Computed values

Y3ScC2Se2 (P3m1)
functional: PET-OMat-S (machine-learned potential)
formation energy: -1.19 eV per atom

orthorhombic barium orthoplumbate (Ba2PbO4) (#55)
functional: SevenNet-l3i5 (machine-learned potential)
formation energy: -1.94 eV per atom

tetragonal LiZn2AlO4 (lithium zinc aluminum oxide) (#121)
functional: MACE-MPA-0 (machine-learned potential)
remark: without LO-TO splitting
highest zone-center phonon frequency: 664 cm⁻¹

zinc-blende indium mononitride, -4.5% biaxial strain in the (110) plane, other dimensions held
functional: vdW-DF3-opt1
calculated band gap: 0.00 eV
measured: unstrained InN (zincblende, F-43m): band gap 0.61 eV (direct)